scandium oxyiodide (ScOI) (space group C2/m, No. 12), at 600 kelvin; r2SCAN+rVV10; lattice thermal conductivity κL: 2.0 W/m·K; phonon thermal conductivity of the isotopically pure crystal: 2.0 W/m·K; lattice contribution to the thermal conductivity with 100 nm grains: 1.8 W/m·K; lattice thermal diffusivity (D_lat): 1.1 mm²/s; CV per unit volume: 1.77 MJ/(m³ K); heat-capacity-weighted anharmonic phonon linewidth as a percentage of frequency: 4.3
Ho2SiO4S (space group Pbcm), at 600 K; r2SCAN meta-GGA; lattice thermal conductivity κL: 2.0 W/m·K; phonon thermal conductivity of the isotopically pure crystal: 2.0 W/m·K; lattice contribution to the thermal conductivity with 100 nm grains: 1.7 W/m·K; lattice thermal diffusivity (D_lat): 0.71 mm²/s; CV per unit volume: 2.75 MJ/(m³ K); heat-capacity-weighted anharmonic phonon linewidth as a percentage of frequency: 4.0
Rh₂Te₂IBr (space group Cm, No. 8), at 600 kelvin; r2SCAN+rVV10; κL along a: 1.3 W/m·K; b-axis lattice thermal conductivity: 5.3 W/m·K; lattice thermal conductivity κl in the c direction: 3.8 W/m·K
2H-CuGaO2 (space group P63/mmc), at 300 K; r2SCAN meta-GGA; κL along a: 24 W/m·K; b-axis lattice thermal conductivity: 24 W/m·K; lattice thermal conductivity κl in the c direction: 47 W/m·K
BiScSe₃ (space group P2₁/m, No. 11), at 600 kelvin; r2SCAN+rVV10; κL along a: 0.83 W/m·K; b-axis lattice thermal conductivity: 1.4 W/m·K; lattice thermal conductivity κl in the c direction: 0.72 W/m·K
SnVO4 (space group Cmmm), at 300 K; r2SCAN+U; κL along a: 22 W/m·K; b-axis lattice thermal conductivity: 16 W/m·K; lattice thermal conductivity κl in the c direction: 28 W/m·K
CuMn₂(PO₄)₂ (space group P-1, No. 2), at 600 kelvin; r2SCAN+U; κL along a: 3.9 W/m·K; b-axis lattice thermal conductivity: 3.5 W/m·K; lattice thermal conductivity κl in the c direction: 3.2 W/m·K
SrLaAl₃O₇ (space group Cmm2, No. 35), at 600 kelvin; r2SCAN meta-GGA; κL along a: 2.0 W/m·K; b-axis lattice thermal conductivity: 2.2 W/m·K; lattice thermal conductivity κl in the c direction: 1.7 W/m·K